gaseous AlMePh, name: methyl(phenyl)aluminium / G0W0@ωB97X-D3(BJ)//ωB97X-D3(BJ) (remark: not checked against measurements) / binding energy of occupied level 13 (counted from the highest, with levels of like energy grouped) 15.4 eV / binding energy of occupied level 14 (counted from the highest, with levels of like energy grouped) 17.1 eV / binding energy of occupied level 15 (counted from the highest, with levels of like energy grouped) 19.3 eV / binding energy of occupied level 16 (counted from the highest, with levels of like energy grouped) 21.9 eV / binding energy of occupied level 17 (counted from the highest, with levels of like energy grouped) 23.3 eV / binding energy of occupied level 18 (counted from the highest, with levels of like energy grouped) 26.1 eV